* Co5Pd2Ni (R3m): EAM (force field) bulk elastic modulus 171 GPa
* C6H6In2I2Se4 (P-1), at 1 GPa: rVV10 volume 18 Å³/atom